MS0 run on NbCoAl [#62] finished: computed energy band gap = 0.0 eV
HISS run on Ca3RhSn3 [C2/m], (110) surface, 8.4 Å film finished: computed energy band gap = 0.0 eV
HSEsol run on ordered MoSSe0.5Te0.5 [#8] finished: computed energy band gap = 1.3 eV
sX-LDA run on hafnium germanate [#18], (0 1 0) surface, thickness t = 10.0 Å finished: computed energy band gap = 4.5 eV
r²SCAN+SOC run on W5Ag2 [#12], (1 1 0) surface, thickness t = 8.7 Å finished: computed energy band gap = 0.0 eV
HISS run on ordered GaP0.5Sb0.5 [#122], (1 1 0) surface, thickness t = 12.3 Å finished: computed energy band gap = 1.6 eV
MN12-SX run on K2TlPO4 [#121] finished: computed energy band gap = 4.6 eV
DFT-PBEsol run on La5NiTe2 [Pbam], (100) surface, 4.0 Å film finished: computed energy band gap = 0.0 eV
HISS run on Pb3CdSeTe3 [Cm], (010) surface, 6.6 Å film finished: computed energy band gap = 1.1 eV
DFT-HSE06 run on Mo4Cr3 [#139], (1 0 0) surface, thickness t = 7.5 Å finished: computed energy band gap = 0.0 eV
DFT-HSE06 run on SrAu2In [#194], (10-10) surface, thickness t = 8.3 Å finished: computed energy band gap = 0.0 eV
DFT-HSE06 run on Si8P7N [#8] finished: computed energy band gap = 0.7 eV
DFT-PBEsol run on ScTi2Sb [#63], (0 0 1) surface, thickness t = 8.0 Å finished: computed energy band gap = 0.0 eV
r²SCAN+rVV10 run on LaFeGe2 [#11] finished: computed energy band gap = 0.0 eV
optB88-vdW run on PtSSe [P-3m1], sheet, 1 layer finished: computed energy band gap = 1.5 eV
DFT-r2SCAN run on Ba4Mg3Ag [P4/mmm], (110) surface, 14.8 Å film finished: computed energy band gap = 0.0 eV